Calculated properties

When the gas-phase reaction AlH2F → AlH + HF is calculated with CCSD(T)//PBE0-D3(BJ) (remark: not checked against measurements), the activation enthalpy at 298 K (one step) is 337.4 kJ/mol.
We ran ωB97M-V//ωB97X-D3(BJ) on the vapor-phase conversion of TaF₅ and SiH₂I₂ into TaF₄I and SiH₂FI by exchange of ligands (remark: not checked against measurements) and found that its activation enthalpy at 298 K (from separated reactants, singlet path) is 38.4 kJ/mol.
When the gas-phase reaction Sr(C5Me5)2 + H2O → Sr(C5Me5)(OH) + C5Me5H is calculated with ωB97M(2)//PBE0-D3(BJ) (remark: not checked against measurements; the saddle lies below the separated products; the reactants first form a complex; the barrier from the reactants' complex may be much higher), the activation enthalpy at 298 K (one step, from separated reactants) is -7.3 kJ/mol.
When the gas-phase reaction GeH3Et → GeH2 + C2H6 is calculated with PBE0-D3(BJ) (remark: the same calculation in ωB97M-V missed its lab check), the activation enthalpy at 298 K (one step) is 236.1 kJ/mol and the activation entropy at 298 K and 1 bar (one step) is 10 J/(mol K).
When the gas-phase reaction Hf(vinyl)(NMe2)3 → HfH(NMe2)3 + C2H2 is calculated with ωB97M-V//PBE0-D3(BJ) (remark: not checked against measurements), the activation enthalpy at 298 K (one step) is 195.2 kJ/mol, the Gibbs energy of activation at 298 K and 1 bar (one step) is 198 kJ/mol, the Gibbs energy of activation at 500 K and 1 bar (one step) is 199 kJ/mol and the Gibbs energy of activation at 700 K and 1 bar (one step) is 199 kJ/mol.
We ran ωB97M-V//PBE0-D3(BJ) on the gas-phase reaction SbH2Ph → SbH + C6H6 (remark: not checked against measurements; the products need a change of spin) and found that its activation enthalpy at 298 K (one step) is 153.1 kJ/mol, its Gibbs energy of activation at 298 K and 1 bar (one step) is 157 kJ/mol, its Gibbs energy of activation at 500 K and 1 bar (one step) is 159 kJ/mol and its Gibbs energy of activation at 700 K and 1 bar (one step) is 162 kJ/mol.
We ran optB88-vdW//PBE0-D3(BJ) on the gas-phase reaction Mo((CH3)3CN)2Cl2 → Mo((CH3)3CN)(NH)Cl2 + CH3C(CH2)CH3 (remark: the same calculation in ωB97M-V missed its lab check on main-group barriers) and found that its activation enthalpy at 298 K (one step) is 213.7 kJ/mol.
When the gas-phase reaction SiH2(NMe2)2 + NH3 → SiH2(NH2)(NMe2) + HNMe2 is calculated with r2SCAN-D4//PBE0-D3(BJ) (remark: not checked against measurements; the barrier from the reactants' complex may be much higher), the activation enthalpy at 298 K (one step, from separated reactants) is 90.6 kJ/mol.
When the gas-phase protolysis Ru(C2H5)Cp(CO)2 + HI → RuCpI(CO)2 + C2H6 is calculated with PW6B95-D3(BJ)//ωB97X-D3(BJ) (remark: the same calculation in ωB97M-V missed its lab check on activation energies), the activation enthalpy at 298 K (from separated reactants, singlet path) is 59.0 kJ/mol.
We ran ωB97M-V//PBE0-D3(BJ) on the gas-phase reaction SiCl3N(C(CH3)(NCH3))(CH3) → CH3NC(CH3)NCH2 + SiHCl3 (remark: this method missed its lab check on main-group barriers) and found that its activation enthalpy at 298 K (one step) is 254.9 kJ/mol.
When RuO₄ + H₂ → RuO₂(OH)₂ (addition, gas phase) is calculated with r2SCAN-D4//ωB97X-D3(BJ) (remark: not checked against measurements), the activation enthalpy at 298 K (from separated reactants, singlet path) is 49.6 kJ/mol.
We ran PBE0-D3(BJ)//ωB97M-V on the gas-phase reaction Hf(vinyl)4 → HfH(vinyl)3 + C2H2 (remark: not checked against measurements; the saddle lies below the separated products) and found that its activation enthalpy at 298 K (one step) is 179.3 kJ/mol.
We ran CCSD(T)//PBE0-D3(BJ) on the gas-phase reaction Hf(NMe2)(OMe)3 → HfH(OMe)3 + MeN=CH2 (remark: not checked against measurements; the saddle lies below the separated products) and found that its activation enthalpy at 298 K (one step) is 177.9 kJ/mol.
We ran r2SCAN-D4//PBE0-D3(BJ) on the gas-phase reaction RuBr3 + SiH4 → RuHBr2 + SiH3Br (remark: not checked against measurements; oxidative addition wasn't searched) and found that its activation enthalpy at 298 K (one step, from separated reactants) is -9.7 kJ/mol.
When the gas-phase oxidative addition Ru(C2H5)Cp(CO) + NH3 → RuH(C2H5)(NH2)Cp(CO) is calculated with PBE0-D3(BJ)//ωB97X-D3(BJ) (remark: the same calculation in ωB97M-V missed its lab check on activation energies), the activation enthalpy at 298 K (from separated reactants, singlet path) is 96.3 kJ/mol.
When the gas-phase reaction PtHMe(cod) → Pt(cod) + CH4 (cod: 1,5-cyclooctadiene) is calculated with ωB97M(2)//PBE0-D3(BJ) (remark: not checked against measurements; the saddle lies below the separated products), the activation enthalpy at 298 K (one step) is 118.0 kJ/mol.